{"formula": "clean rutile SnO2(110) slab", "case": "ordered monolayer of the thiol C11H24S (R-SH → RS* + H*, R = undecyl, H* on a surface anion), molecules packed at 2.33 per nm², 1 to a cell", "xc": "rev-vdW-DF2", "remark": "not checked against measurements; sensitive to the slab's thickness", "energy change per molecule on reaction of the gas with the uncoated surface (negative if energy is released) [eV]": -2.78, "monolayer formation energy per unit area from the uncoated surface and the gas (negative if favourable) [eV/nm²]": -6.5}
{"formula": "pristine (111) facet of Au", "case": "ordered monolayer of the carboxylic acid C7H6O2 (R-COOH → RCOO* + ½ H2, R = phenyl), molecules packed at 3.92 per nm², 2 to a cell", "xc": "BEEF-vdW on rev-vdW-DF2 geometries", "remark": "not checked against measurements; without the herringbone reconstruction", "energy change per molecule on reaction of the gas with the uncoated surface (negative if energy is released) [eV]": 0.35, "bare-surface work function Φ0 [eV]": 5.39}